## Ag3O (space group P-31m)
DFT-r2SCAN results
density ρ: 9.23 g/cm3
E<sub>compound</sub> − E<sub>competing</sub> phases: -16 meV/atom
electronic density of states at the Fermi level N(E<sub>F</sub>): 0.14 per eV per atom

## Nb<sub>2</sub>SbO<sub>6</sub>F (space group Imma)
DFT-r2SCAN results
density ρ: 4.97 g/cm3
E<sub>compound</sub> − E<sub>competing</sub> phases: 180 meV/atom
cohesive energy of the solid: 5.75 eV atom⁻¹

## rock-salt ZrC (space group Fm-3m)
a learned potential, quasi-harmonic to first order, on a structure that the potential relaxed and DFT didn't results
thermal expansion coefficient along the c axis at 300 K from a machine-learned potential: 5.3 ppm/°C
expt.: linear thermal expansion coefficient 6.7 10⁻⁶/K (fcc)

## defect chalcopyrite ZnAl<sub>2</sub>Te<sub>4</sub>, (110) surface plane
r2SCAN+rVV10 results
remark: may be polar
surface energy: 0.6 J m⁻²

## ZnTaO<sub>3</sub> (space group P-31m)
HSEsol results
mean atomic volume: 15 Å^3/atom

## Ba2Cu3VS6 (space group C2/c)
DFT-HSE06 results
theoretical lowest direct bandgap: 1.65 eV

## Dy<sub>3</sub>Al<sub>4</sub> (space group P-4m2)
DFT-r2SCAN results
density ρ: 5.88 g/cm3
E<sub>compound</sub> − E<sub>competing</sub> phases: 209 meV/atom
electronic density of states at the Fermi level N(E<sub>F</sub>): 0.68 per eV per atom

## MnCr<sub>2</sub>Se<sub>2</sub>S<sub>2</sub> (space group F-43m)
DFT-r2SCAN results
density ρ: 4.53 g/cm3
E<sub>compound</sub> − E<sub>competing</sub> phases: 11 meV/atom
cohesive energy of the solid: 4.02 eV atom⁻¹

## Ta<sub>2</sub>Cr<sub>3</sub>Si (space group P6<sub>3</sub>/mmc)
the RPA on formation and cohesion (on r2SCAN's orbitals) results
formation energy in the random phase approximation: -0.38 eV atom⁻¹
RPA cohesive energy: 5.63 eV atom⁻¹

## melilite-type Ca<sub>2</sub>BeSi<sub>2</sub>O<sub>7</sub>, (101) surface plane
DFT-r2SCAN results
surface energy: 1.1 J m⁻²

## PrThCo<sub>4</sub> (space group R3m)
DFT-r2SCAN results
ΔE<sub>f</sub>: 0.0 eV atom⁻¹

## In<sub>4</sub>AsP<sub>3</sub> (space group Amm2)
G0W0@r2SCAN, with spin-orbit coupling where it matters, at 300 K results
DOS mass of holes m<sub>dh</sub> from G0W0 quasiparticle bands: 0.56 m_e